With transition-state theory on r2SCAN+rVV10 (no better than guessing on published processes), we obtain for the initial uptake of bis(ethylcyclopentadienyl)ruthenium after the inhibitor 2,2,6,6-tetramethyl-3,5-heptanedione (enol) (100 Pa; a full layer wherever it stays) on bare Ru(0001) versus methylated amorphous SiO2 (a model of SiOCH), with 2.8 Si-CH3 and 1.4 OH per nm² (precursor at 10 Pa) (remark: this method missed its lab check on sticking probabilities; first steps on ideal surfaces, not a film's selectivity; one patch of a glass that a learned potential made; the limits are for a further step that takes 1 s or no time; the slab may have a lower form; this approach missed its lab check on selectivity; uptake on Ru(0001) is rough; uptake on SiOCH may be too high) a log10 uptake-rate ratio, Ru(0001) over SiOCH, at 150 °C (lower bound) of 4.7 and an upper end of the range of log10(rate on Ru(0001) / rate on SiOCH) for uptake at 150 °C of 8.6.